{"compound": "tetragonal Mo2IrCo intermetallic", "space_group": "P4/mmm, tetragonal", "method": "PET-OMat-S (machine-learned potential)", "formation energy from the elements [eV per atom]": -0.1}
{"compound": "tetragonal HfNb2Mo3 intermetallic", "space_group": "P4/mmm, tetragonal", "system": "Sc on the Nb site, on 1 of 8 sublattice sites", "method": "DFT (PBEsol)", "substitutional energy [eV]": 1.1}
{"compound": "tetragonal VFeIrRh intermetallic", "space_group": "I-4m2, tetragonal", "system": "neutral Fe-on-Rh antisite defect, 32-atom supercell, elemental reference states", "method": "PET-OMat-S (machine-learned potential)", "E_f [eV]": 0.5}
{"compound": "rhombohedral calcium mercury iodide CaHgI2(11-20) slab", "space_group": "R-3m, rhombohedral", "system": "11.0 Å thin film", "method": "N12", "electron affinity χ [eV]": 2.3}